DFT results

When S at the Σ7 (0001) twist GB in hcp Ru (one solute atom per 1.33 nm²) is calculated with r²SCAN (remark: only its sign was checked against measurements), the ΔW_sep per solute atom (Rice-Wang), as-cleaved solute site, negative for embrittlement is -1.64 eV and the W_sep(segregated) − W_sep(clean), as-cleaved solute position is -0.20 J/m².

We ran RPBE on Ti-for-Co substitution at the coincidence-site-lattice interface of CoSi2(111) (Si-terminated) and TaN(0001) (WC-type, N-terminated) (one solute atom per 0.86 nm², matched at 7:12 surface cells, rotated by 10.9°, TaN strained by -2.2% and -2.2%) (remark: the same calculation in r2SCAN missed its lab check; an idealized interface, with no sites tried inside the TaN; a lower structure may exist; the clean interface may be only metastable; the conductor would break within itself first; the fracture surfaces are metastable) and found that its Rice-Wang ΔW_sep per solute, solute retained on the cleaved CoSi2 surface (< 0 embrittling) is 2.34 eV.

We ran GGA-PBEsol on bcc Mo symmetric tilt Σ9 (221)/[1-10] GB with Pd solute (one solute atom per 0.89 nm²) (remark: only its sign in r2SCAN was checked against measurements) and found that its Rice-Wang change in work of separation per solute atom, solute at its most stable site on either fracture surface (negative if embrittling) is -0.50 eV.

We ran RPBE+D4 on ruthenium at the coherent interface between copper (111) and bilayer hexagonal BN (one solute atom per 0.66 nm², matched at 1:1 surface cells, rotated by 0°, BN strained by 0.7% and 0.7%) (remark: the same calculation in r2SCAN missed its lab check; an idealized interface, with no sites tried inside the BN) and found that its Rice-Wang change in work of separation per solute atom, solute on the Cu fracture surface (negative if embrittling) is 0.04 eV.

When Mg at the Ir(111)/3C-SiC(111) coincidence interface with Si-terminated SiC (one solute atom per 0.77 nm², matched at 4:3 surface cells, rotated by 30°, SiC strained by 1.9% and 1.9%) is calculated with GGA-PBEsol (remark: the same calculation in r2SCAN missed its lab check; an idealized interface, with no sites tried inside the SiC; the conductor would break within itself first), the Rice-Wang change in work of separation per solute atom, solute on the Ir fracture surface (negative if embrittling) is -0.17 eV.

When interstitial C at the (011) twin boundary in C54 TiSi2 (one solute atom per 1.13 nm², with a the shortest axis and c the longest) is calculated with GGA-PBEsol (remark: not checked against measurements; the fracture surfaces are metastable), the Rice-Wang change in work of separation per solute atom, solute at its most stable site on either fracture surface (negative if embrittling) is -1.98 eV.

When interstitial H at the coincidence interface of B20 CoSi(001) with Ti-terminated TiN(111) (one solute atom per 1.15 nm², matched at 6:15 surface cells, rotated by 0°, TiN strained by 1.5% and -2.4%) is calculated with r²SCAN (remark: this method missed its lab check; an idealized interface, with no sites tried inside the TiN; r2SCAN probably overstates its magnetism; the host has moments that may be an artifact; the interface was relaxed in a higher electronic state; the conductor would break within itself first), the Rice-Wang ΔW_sep per solute, solute retained on the cleaved CoSi surface (< 0 embrittling) is -0.10 eV and the shift in the work of separation per unit interface area due to segregation, for cleavage leaving the solute on CoSi is -0.01 J/m².

We ran GGA-PBEsol on Zn at the Mo/TiN coincidence phase boundary, (110) plane of Mo against the N-terminated (111) plane of TiN (one solute atom per 0.98 nm², matched at 14:13 surface cells, rotated by 0.8°, TiN strained by 0.2% and -2.7%) (remark: the same calculation in r2SCAN missed its lab check; an idealized interface, with no sites tried inside the TiN; the fracture surfaces are metastable) and found that its Rice-Wang change in work of separation per solute atom, solute on the Mo fracture surface (negative if embrittling) is -1.25 eV.

We ran RPBE on Mo solute atom at the Σ3 (111) symmetric tilt grain boundary about [1-10] in fcc Rh (one solute atom per 0.75 nm²) (remark: only its sign in r2SCAN was checked against measurements) and found that its Rice-Wang change in work of separation per solute atom, solute at its most stable site on either fracture surface (negative if embrittling) is -0.27 eV.

When Ni at the coincidence interface of Rh(111) with O-terminated α-quartz SiO2(0001) (one solute atom per 0.81 nm², matched at 13:4 surface cells, rotated by 13.9°, SiO2 strained by -1.5% and -1.5%) is calculated with RPBE (remark: the same calculation in r2SCAN missed its lab check; an idealized interface, with no sites tried inside the SiO2; the fracture surfaces are metastable; the bare oxygen-rich face may have a lower form), the Rice-Wang change in work of separation per solute atom, solute on the Rh fracture surface (negative if embrittling) is 0.29 eV.

When Sn-for-Ir substitution at the Σ5 (310)[001] symmetric tilt grain boundary in IrAl of CsCl type (one solute atom per 0.85 nm²) is calculated with GGA-PBEsol (remark: not checked against measurements), the Rice-Wang change in work of separation per solute atom, solute at its most stable site on either fracture surface (negative if embrittling) is -2.56 eV.

We ran RPBE on interstitial C at the coincidence interface of B20 CoSi(001) with O-terminated α-quartz SiO2(0001) (one solute atom per 1.54 nm², matched at 8:7 surface cells, rotated by 0°, SiO2 strained by 2.9% and 1.8%) (remark: the same calculation in r2SCAN missed its lab check; an idealized interface, with no sites tried inside the SiO2; the partner has distorted; the host has moments that may be an artifact; the interface was relaxed in a higher electronic state; the fracture surfaces are metastable; the conductor would break within itself first; the bare oxygen-rich face may have a lower form) and found that its Rice-Wang ΔW_sep per solute, solute retained on the cleaved CoSi surface (< 0 embrittling) is -0.39 eV.